First-principles data

| Formula | Case | Method | Remark | ⁷¹Ga quadrupolar coupling constant C_Q [MHz] | Quadrupolar asymmetry parameter η$_{Q}$ |
|---|---|---|---|---|---|
| glassy InGaZnO$_{4}$ | Ga atom (neighbours O at 1.91, 1.95, 2.06 and 2.06 Å; H at 1.57 Å; nearest metal Ga at 2.94 Å; 1.57 Å from the defect) at an O vacancy holding one H (charge +1; as H on metal; the missing O was bonded to 2 Ga and 1 Zn; nearest metals Ga at 1.9 Å, Zn at 2.4 Å, Ga at 2.9 Å, Ga at 3.0 Å and In at 3.5 Å) | r²SCAN | such values missed their lab check; a learned potential made the glass | -21.5 | 0.64 |